Calculated properties

SrGeNb2O8 [C2/m], -1% biaxial strain in the (001) plane by SOGGA11-X -> calculated band gap 7.79 eV
MgNScZr₂ [No. 123], +2.4% isotropic strain within the (001) plane by r2SCAN meta-GGA -> calculated band gap 0.00 eV
GeHfTe [No. 129] by DFT-LDA -> calculated band gap 0.00 eV
Co₂NZn₂ [No. 123] by PBEsol+DMFT -> calculated band gap 0.00 eV
As₂BaGeO₈ [No. 12], -0.5% isotropic strain within the (001) plane by HSE06 hybrid DFT -> calculated band gap 5.18 eV
HfS₃TeZr [No. 8] by vdW-DF-C09 -> calculated band gap 0.00 eV
Br₃ClHf₂Se₄ [No. 1] by HSE06+D3(BJ) -> calculated band gap 2.25 eV
AlAs₂Ga₃Sb₂ [No. 42] by r2SCAN meta-GGA -> calculated band gap 0.45 eV